NiTa (space group P4/nmm), vanadium atom occupying a tantalum lattice site, 1/16 substitution by PBEsol → average DOS within approximately ±0.4 eV of the Fermi level 0.576 states/eV per atom
Cu2SnTe3 (space group Cm), magnesium atom occupying a copper lattice site (MgCu), 1/10 substitution by PBEsol → average DOS within approximately ±0.4 eV of the Fermi level 0.327 states/eV per atom
Mg2Ir5AlB2 (space group P4/mbm), Co substituting for Ir (4-fold site), 1 in 20 by mBEEF → average DOS within approximately ±0.4 eV of the Fermi level 0.300 states/eV per atom
Cr4HfW (space group F-43m), titanium atom occupying a chromium lattice site (TiCr), 1/16 substitution by HSEsol → average DOS within approximately ±0.4 eV of the Fermi level 0.501 states/eV per atom